Compound & Case & Functional & Remark & Intensity-weighted mean harmonic frequency [cm^-1] \\
\hline
Si(100)-p(2×2) (clean, buckled dimers) & band of the rock of CH3 bonded to Si (mixed with the antisymmetric Si-C stretch of CH3 bonded to Si; the 2nd highest in wavenumber of 3 such; 2 modes per cell) at the reacting site after the step SiMe3Cl → SiMe3* + Cl*, 1.2 nm² cell & r2SCAN+rVV10 & the product may have lower forms & 739 \\
amorphous SiO$_{2}$ surface model (OH coverage = 4.1 nm⁻²) & band of the bend of OH bonded to Si (mixed with the Si-O stretch of OH bonded to Si; motion of the slab's own bonds; the 4th highest in wavenumber of 4 such; 3 modes per cell), 1.5 nm² cell & rev-vdW-DF2 & such values missed their lab check in r2SCAN+rVV10; one small patch, and a learned potential made the glass; less sure, as it couples to atoms that were held & 837 \\